DFT results

At the r²SCAN+DMFT at 600 K, paramagnetic level, InCrO4 (Cmcm) (double counting: following, bands: r2scan, kelvin: 600) shows an E_g (DMFT, paramagnetic) of 0.0 eV, a largest long-time local moment (z component, paramagnetic DMFT) of 0.93 μ_B and a maximum instantaneous local moment along a single axis (DMFT) of 1.76 μ_B.
According to r²SCAN+rVV10, ScSbSe2 (P21/m) has a mean atomic volume of 27 A^3/atom.
At the r²SCAN+rVV10 level, LaRuF7 (P21/c) (remark: the magnetic order is undecided) shows a largest atom-resolved magnetic moment of 1.16 μ_B, a magnetic polarization J of 0.00 T and a magnetic energy difference ΔE = E_other − E_FM (lowest-energy other order) of 0.0 meV per magnetic atom.
According to r²SCAN+rVV10, ScAs3Se6 (C2/c) has a formation energy of -0.6 eV atom⁻¹.